Computed values

formula & symmetry & system & theory & result \\
\hline
orthorhombic Cu$_{2}$CoGaSe$_{4}$ & Fmm2, no. 42 & spins up-up-down & DFT (r2SCAN) & net magnetic moment μ 0.1 μ_B/atom \\
cubic PtFe$_{15}$ & Pm-3m, no. 221 & -0.5% uniaxial strain along [001] & DFT (PBEsol) & average volume per atom 11 A^3/atom \\